Simulation summary

When NaSi$_2$N$_3$ [Cmc2$_1$] (uniaxial strain ∥ [010]: -2.4%) is calculated with HSE06, the theoretical minimum direct band gap is 5.898 eV.

We ran LAK on Sc$_4$InN$_5$ [I4/m] and found that its direction-averaged hole mass m$_h$ (harmonic mean) is 0.474 m0.

We ran PBE on VNbCB [R3m] (uniaxial strain ∥ [0001]: +1%) and found that its lattice constant a is 3.102 angstrom, its cell parameter along the c axis is 15.34 angstrom, its mass density is 6.495 g cm⁻³, its average distance from each atom to its closest neighbor is 2.166 angstrom, its min. C–1NN distance is 2.135 angstrom and its longest C bond length in the first coordination shell is 2.218 angstrom.

We ran PET-MAD-S 1.6 (machine-learned potential) on InAl$_3$C$_3$ [P$\bar{6}$m2] (remark: without LO-TO splitting) and found that its highest Γ-point phonon frequency is 735 1/cm.

When In3AlN3As [P3m1] is calculated with PBEsol, the V/N is 16.6 Å3/atom.

We ran PBEsol+D3(BJ) on tetragonal BaO2 [I4/mmm] and found that its average electron effective mass is 0.56 m0.

We ran PBEsol on W$_4$TaSi$_7$ [Amm2] (at 4 GPa) and found that its theoretical electronic band gap is 0.00 eV.

When Pb2SbNbO6 [Pmm2] is calculated with WC (remark: doubtful: it includes the strain energy of another functional's geometry), the formation energy from the elements is -1.74 eV/atom.

We ran PBE on BaSnN$_3$ [Pm$\bar{3}$m] and found that its DOS near E$_F$ (about ±0.2 eV) is 1.202 states/eV per atom.

We ran PBEsol on a sheet of HfZrSeS3O2 and found that its theoretical electronic band gap is 0.82 eV.

When NiCr2P2O10 [P21/c] is calculated with r²SCAN, the total magnetic moment per atom is 0.13 μB per atom.

We ran rVV10 on VSnAs2Cl2 [P2/m] (at 2 GPa) and found that its lattice constant a is 5.536 angstrom, its b-axis lattice constant is 3.250 angstrom, its cell parameter along the c axis is 7.733 angstrom, its mass density is 4.931 g cm⁻³, its average distance from each atom to its closest neighbor is 2.463 angstrom and its min. As–1NN distance is 2.423 angstrom.

We ran PBEsol on HfZr$_2$CrF$_{12}$ [R$\bar{3}$m] and found that its total magnetic moment per atom is 0.19 μB per atom.

When Mo$_2$S$_2$SeTe [P3m1] (uniaxial strain ∥ [0001]: -2%) is calculated with PBE+D3(BJ), the lattice constant a is 3.265 angstrom, the cell parameter along the c axis is 12.38 angstrom, the mass density is 6.719 g cm⁻³, the average distance from each atom to its closest neighbor is 2.498 angstrom, the min. Mo–1NN distance is 2.424 angstrom and the longest Mo bond length in the first coordination shell is 2.693 angstrom.

Experiment gives unstrained BaTiO3 (P4mm) an electron mass of 6.5 m_e. When cubic BaTiO3 [Pm-3m] (-2% biaxial strain in the (111) plane) is calculated with PBE, the average electron effective mass is 0.58 m0.

We ran r2SCAN+SOC on HfTi$_4$N$_5$ [R$\bar{3}$m] and found that its DOS near E$_F$ (about ±0.2 eV) is 0.405 states/eV per atom.